Simulation summary

[PBEsol on HSE06 geometries] 3C-SiC (No. 216), Al_Si–V_C pair, 3C polytype, charge 0, spin 1/2, about Cs symmetry, nucleus: Al with 3 C at 1.96 to 1.97 Å, part of the defect, 3.1 Å from the atom with the most spin (remark: another electronic state than HSE06's): aluminum-27 nuclear quadrupole coupling eQV_zz/h = 22.4 MHz, Voronoi spin population of the atom = 0.001 electrons